DFT results

Crystal & Symmetry & lab value & Method & Result \\
\hline
monoclinic Y2O3 & C2/m & Y2O3 (Ia-3): thermal conductivity 13.5 W/(m K) (approximate value) & Boltzmann equation in the hybrid HSE06 & κ$_{C}$/(κ$_{P}$ + κ$_{C}$) at room temperature (phonon BTE, HSE06) 13.28 %; lattice thermal conductivity anisotropy ratio κ$_{max}$/κ$_{min}$ at room temperature (BTE, HSE06) 1.34; lattice contribution to the thermal conductivity at room temperature, minimized over direction (Boltzmann equation, HSE06 hybrid functional) 3.93 W/mK; average phonon linewidth as a percentage of frequency at room temperature from a BTE calculation at the HSE06 level 3.70 %; directionally averaged HSE06 κ$_{L}$ at room temperature 4.5 W/mK \\
orthorhombic CuInSeS & I2$_{1}$2$_{1}$2$_{1}$ & - & Boltzmann equation in the hybrid HSE06 & κ$_{C}$/(κ$_{P}$ + κ$_{C}$) at room temperature (phonon BTE, HSE06) 1.92 %; lattice thermal conductivity anisotropy ratio κ$_{max}$/κ$_{min}$ at room temperature (BTE, HSE06) 1.06; lattice contribution to the thermal conductivity at room temperature, minimized over direction (Boltzmann equation, HSE06 hybrid functional) 5.46 W/mK; mean relative phonon linewidth at room temperature (HSE06) 2.9 %; mean phonon thermal conductivity at room temperature from Boltzmann transport with the HSE06 hybrid functional 5.59 W/mK \\
triclinic MgMnB$_{2}$O$_{5}$ & P$\bar{1}$ & - & Boltzmann equation in the hybrid HSE06 & κ$_{C}$/(κ$_{P}$ + κ$_{C}$) at room temperature (phonon BTE, HSE06) 10.27 %; average phonon linewidth as a percentage of frequency at room temperature from a BTE calculation at the HSE06 level 2.35 % \\
rhombohedral Bi$_{2}$CuFeO$_{6}$ & R3 & - & Boltzmann equation in the hybrid HSE06 & κ$_{C}$/(κ$_{P}$ + κ$_{C}$) at room temperature (phonon BTE, HSE06) 15.78 %; average phonon linewidth as a percentage of frequency at room temperature from a BTE calculation at the HSE06 level 4.50 % \\
wolframite-type MgWO$_{4}$ & - & - & Boltzmann equation in the hybrid HSE06 & κ$_{C}$/(κ$_{P}$ + κ$_{C}$) at room temperature (phonon BTE, HSE06) 5.49 %; lattice thermal conductivity anisotropy ratio κ$_{max}$/κ$_{min}$ at room temperature (BTE, HSE06) 2.02; lattice contribution to the thermal conductivity at room temperature, minimized over direction (Boltzmann equation, HSE06 hybrid functional) 4.45 W/mK; average phonon linewidth as a percentage of frequency at room temperature from a BTE calculation at the HSE06 level 1.75 %; directionally averaged HSE06 κ$_{L}$ at room temperature 6.5 W/mK \\
Aurivillius-phase SrBi$_{2}$Ta$_{2}$O$_{9}$ & Cmc2$_{1}$ & - & Boltzmann equation in the hybrid HSE06 & κ$_{C}$/(κ$_{P}$ + κ$_{C}$) at room temperature (phonon BTE, HSE06) 39.83 %; lattice thermal conductivity anisotropy ratio κ$_{max}$/κ$_{min}$ at room temperature (BTE, HSE06) 2.34; lattice contribution to the thermal conductivity at room temperature, minimized over direction (Boltzmann equation, HSE06 hybrid functional) 0.95 W/mK; average phonon linewidth as a percentage of frequency at room temperature from a BTE calculation at the HSE06 level 4.53 %; directionally averaged HSE06 κ$_{L}$ at room temperature 1.8 W/mK \\
RaPbF6 & P21/c & - & Boltzmann equation in the hybrid HSE06 & κ$_{C}$/(κ$_{P}$ + κ$_{C}$) at room temperature (phonon BTE, HSE06) 44.94 %; lattice thermal conductivity anisotropy ratio κ$_{max}$/κ$_{min}$ at room temperature (BTE, HSE06) 1.52; lattice contribution to the thermal conductivity at room temperature, minimized over direction (Boltzmann equation, HSE06 hybrid functional) 0.55 W/mK; average phonon linewidth as a percentage of frequency at room temperature from a BTE calculation at the HSE06 level 7.05 %; directionally averaged HSE06 κ$_{L}$ at room temperature 0.69 W/mK \\
orthorhombic MgVO$_{3}$ & Cmcm & - & Boltzmann equation in the hybrid HSE06 & κ$_{C}$/(κ$_{P}$ + κ$_{C}$) at room temperature (phonon BTE, HSE06) 2.00 %; average phonon linewidth as a percentage of frequency at room temperature from a BTE calculation at the HSE06 level 1.50 % \\
rhombohedral CdGa$_{4}$As$_{4}$S & R3m & - & Boltzmann equation in the hybrid HSE06 & κ$_{C}$/(κ$_{P}$ + κ$_{C}$) at room temperature (phonon BTE, HSE06) 0.62 %; lattice thermal conductivity anisotropy ratio κ$_{max}$/κ$_{min}$ at room temperature (BTE, HSE06) 1.98; lattice contribution to the thermal conductivity at room temperature, minimized over direction (Boltzmann equation, HSE06 hybrid functional) 10.29 W/mK; average phonon linewidth as a percentage of frequency at room temperature from a BTE calculation at the HSE06 level 0.68 %; directionally averaged HSE06 κ$_{L}$ at room temperature 17.0 W/mK \\
orthorhombic CaRuO$_{4}$ & Pbcn & - & Boltzmann equation in the hybrid HSE06 & κ$_{C}$/(κ$_{P}$ + κ$_{C}$) at room temperature (phonon BTE, HSE06) 17.14 %; mean relative phonon linewidth at room temperature (HSE06) 3.6 % \\
tetragonal MgBeSe$_{2}$ & I$\bar{4}$2d & - & Boltzmann equation in the hybrid HSE06 & κ$_{C}$/(κ$_{P}$ + κ$_{C}$) at room temperature (phonon BTE, HSE06) 0.76 %; lattice thermal conductivity anisotropy ratio κ$_{max}$/κ$_{min}$ at room temperature (BTE, HSE06) 1.16; lattice contribution to the thermal conductivity at room temperature, minimized over direction (Boltzmann equation, HSE06 hybrid functional) 17.30 W/mK; mean relative phonon linewidth at room temperature (HSE06) 0.6 %; directionally averaged HSE06 κ$_{L}$ at room temperature 19.15 W/mK \\
AlN & Fm-3m & AlN (P63mc): thermal conductivity 170 W/(m K) (manufacturer's data) & Boltzmann equation in the hybrid HSE06 & κ$_{C}$/(κ$_{P}$ + κ$_{C}$) at room temperature (phonon BTE, HSE06) 0.74 %; lattice thermal conductivity anisotropy ratio κ$_{max}$/κ$_{min}$ at room temperature (BTE, HSE06) 1.00; lattice contribution to the thermal conductivity at room temperature, minimized over direction (Boltzmann equation, HSE06 hybrid functional) 80.67 W/mK; average phonon linewidth as a percentage of frequency at room temperature from a BTE calculation at the HSE06 level 0.75 %; mean phonon thermal conductivity at room temperature from Boltzmann transport with the HSE06 hybrid functional 80.67 W/mK; directionally averaged HSE06 κ$_{L}$ at room temperature with 20 nm grains 23.6 W/mK \\